formula	space group	theory	bulk modulus [GPa]
Ta₂Nb₃Au	Cmmm	MACE-MPA-0 (machine-learned potential)	179